First-principles data

bare non-crystalline Al$_2$O$_3$, one impact of a neutral 5 eV H atom, normal incidence, impact parameters 0.79 Å to O (0.6 Å deep) and 0.88 Å to Al (1.2 Å deep), slab at 0 K, depth measured from the topmost host atom, positive inward | r²SCAN molecular dynamics (remark: one trajectory, not a mean; a learned potential made the glass) | instantaneous penetration depth of the projectile at 12.9 fs 0.02 Å | instantaneous penetration depth of the projectile at 15.3 fs -0.33 Å | instantaneous penetration depth of the projectile at 17.7 fs -0.69 Å | instantaneous penetration depth of the projectile at 20 fs -1.06 Å | instantaneous penetration depth of the projectile at 22.3 fs -1.43 Å
Si-CH$_3$-capped amorphous SiO$_2$ with 4.1 groups per nm², one impact of a neutral 25 eV Ar atom, incident along the surface normal, path 0.98 Å from H at 1.2 Å above the top and 1.54 Å from H at 1.4 Å above the top, substrate at 0 K, depths relative to the highest host atom, positive downward | r²SCAN molecular dynamics (remark: one trajectory, not a mean; a learned potential made the glass) | instantaneous penetration depth of the projectile at 45.2 fs -0.14 Å | instantaneous penetration depth of the projectile at 47.5 fs -0.01 Å | instantaneous penetration depth of the projectile at 124 fs 2.49 Å | instantaneous penetration depth of the projectile at 255.5 fs 3.08 Å | instantaneous penetration depth of the projectile at 389.3 fs 0.08 Å | instantaneous penetration depth of the projectile at 567.9 fs -2.96 Å
bare Si0.5Ge0.5(100), with buckled dimers (p(2×2)), one impact of a neutral 35 eV Ar atom, incident along the normal, on a line that passes 0.80 Å from Ge at the top and 1.81 Å from Ge 1.5 Å below the top, slab at 0 K, depths below the host's highest atom, negative above it | r²SCAN molecular dynamics (remark: one trajectory, not a mean) | instantaneous penetration depth of the projectile at 1 fs -3.77 Å | instantaneous penetration depth of the projectile at 6 fs -3.12 Å | instantaneous penetration depth of the projectile at 11 fs -2.47 Å | instantaneous penetration depth of the projectile at 16.2 fs -1.82 Å | instantaneous penetration depth of the projectile at 21.8 fs -1.19 Å | instantaneous penetration depth of the projectile at 23.1 fs -1.07 Å
fluorinated monoclinic HfO2(-111), with 18.3 F per nm², one impact of a neutral 50 eV Kr atom, incident along the normal, aimed at a point 0.1 Å from the highest Hf atom, on a line that passes 0.54 Å from F 1.8 Å above the top and 0.10 Å from Hf at the top, slab at 0 K, depths below the host's highest atom, negative above it | r²SCAN molecular dynamics (remark: one trajectory, not a mean) | instantaneous penetration depth of the projectile at 1.2 fs -5.05 Å | instantaneous penetration depth of the projectile at 7.3 fs -4.40 Å | instantaneous penetration depth of the projectile at 13.4 fs -3.75 Å | instantaneous penetration depth of the projectile at 19.8 fs -3.11 Å | instantaneous penetration depth of the projectile at 27.6 fs -2.47 Å | instantaneous penetration depth of the projectile at 36.5 fs -1.88 Å
F-passivated 2×1 Si(100) surface with each dimer atom capped by a single F, one impact of a neutral 15 eV Ar atom, 0° incidence, aimed 0.1 Å from the midpoint of the widest opening between the uppermost atoms, line of flight 1.89 Å from a Si atom lying 1.2 Å beneath the top and 0.15 Å from another Si atom lying 2.5 Å beneath the top, T$_{slab}$ = 0 K, depths below the topmost host atom (negative above) | r²SCAN molecular dynamics (remark: one trajectory, not a mean) | instantaneous penetration depth of the projectile at 49.1 fs 0.47 Å | instantaneous penetration depth of the projectile at 53.9 fs 0.71 Å | instantaneous penetration depth of the projectile at 155.6 fs 0.88 Å | instantaneous penetration depth of the projectile at 281.6 fs 0.15 Å | instantaneous penetration depth of the projectile at 386.6 fs -1.75 Å | instantaneous penetration depth of the projectile at 476.6 fs -3.64 Å
rearranged form of bare β-Si3N4(0001), one impact of a neutral 25 eV He atom, incident along the normal, on a line that passes 1.78 Å from N 0.8 Å below the top and 0.46 Å from Si 1.9 Å below the top, slab at 0 K, depths below the host's highest atom, negative above it | r²SCAN molecular dynamics (remark: the pseudopotentials make the closest collision's repulsion too low; one trajectory, not a mean) | instantaneous penetration depth of the projectile at 0.4 fs -1.42 Å | instantaneous penetration depth of the projectile at 2.2 fs -0.77 Å | instantaneous penetration depth of the projectile at 4.1 fs -0.13 Å | instantaneous penetration depth of the projectile at 6 fs 0.51 Å | instantaneous penetration depth of the projectile at 8.4 fs 1.18 Å | instantaneous penetration depth of the projectile at 8.9 fs 1.26 Å
molybdenum (110) with 0.5 monolayer of adsorbed oxygen in threefold hollow sites, forming a (2×1) superstructure, one impact of a neutral 50 eV Ar atom, incident at 30° from the normal, on a line that passes 0.18 Å from Mo at the top and 1.82 Å from O 1.1 Å above the top, slab at 0 K, depths below the host's highest atom, negative above it | r²SCAN molecular dynamics (remark: one trajectory, not a mean) | instantaneous penetration depth of the projectile at 24.7 fs -1.14 Å | instantaneous penetration depth of the projectile at 35.4 fs -1.54 Å | instantaneous penetration depth of the projectile at 45.3 fs -2.19 Å | instantaneous penetration depth of the projectile at 54 fs -2.78 Å | instantaneous penetration depth of the projectile at 62.6 fs -3.37 Å | instantaneous penetration depth of the projectile at 71.2 fs -3.96 Å
bare Ru(0001) surface, one impact of a neutral 5 eV Cl atom, impact along the surface normal, target point offset 0.1 Å from the highest Ru, initial lateral distances 0.10 Å to top Ru and 1.48 Å to subsurface Ru (2.0 Å deep), substrate temperature 0 K, depths referenced to the highest host atom, positive inward | r²SCAN molecular dynamics (remark: one trajectory, not a mean) | instantaneous penetration depth of the projectile at 1.3 fs -3.42 Å | instantaneous penetration depth of the projectile at 11.4 fs -2.79 Å | instantaneous penetration depth of the projectile at 20.8 fs -2.16 Å | instantaneous penetration depth of the projectile at 32.2 fs -1.62 Å | instantaneous penetration depth of the projectile at 38.4 fs -1.70 Å | instantaneous penetration depth of the projectile at 55.9 fs -2.33 Å